Computed values

At the GGA-PBEsol level, CsHS [P21/m] (-1% biaxial strain parallel to (010)) shows a V/N of 29.1 Å³/atom.